Task: estimate the HSE06 result for Ca2NiIrN2 [P4_2/mnm].
Answer: calculated band gap including spin-orbit coupling 0.00 eV

Q: What does r2SCAN give for SrIr2Zn3 [P6/mmm]?
A: The calculated band gap including spin-orbit coupling is 0.00 eV.